Within r2SCAN+rVV10, (cyclopentadienyl)indium adsorbed on a full inhibitor layer of butanethiol (bound by BuSH → C4H9S* + ½ H2; 5.6 per nm²), less one molecule per cell, on bare TiN(100) slab (1.78 nm² cell) (remark: not checked against measurements; its electronic state is in doubt; the reference layer relaxed to a lower form) is found to have a molecular adsorption energy (negative if bound) of -0.38 eV.